{"formula": "GaBi", "sg": "P4/nmm", "case": "on the lattice of InBi", "xc": "sX-LDA", "computed band gap [eV]": 0.00}